DFT results

When the Ir2PdSn4 (10-11) surface (#166) (film thickness 7.2 Å) is calculated with r2SCAN+D3(BJ)-ATM (remark: doubtful: it includes the strain energy of another functional's geometry), the surface energy is 1.11 J/m^2.